Simulation summary

At the r²SCAN level, Y6Si2Bi in No. 71 shows an average Bader volume of Y of 22.5 Å³, an average Bader volume of Si of 30.6 Å³ and an average Bader volume of Bi of 45.0 Å³.